{"formula": "Ga₂Si₂O₇", "sg": "P2₁/c", "case": "Ga_Si center, in the growth that favours it most", "xc": "r²SCAN with HSE06 band edges", "remark": "further charges may be stable", "formation energy with Fermi level in mid gap [eV]": 1.32}